First-principles data

Crystal, Space group, Theory, Remark, VMoS2Te2–VMoS2Se2 mixing energy (R3m endmembers as reference) [meV atom⁻¹]
MoVS2TeSe, "Pm, #6", vdW-DF-cx, doubtful: it includes the strain energy of another functional's geometry, -3.834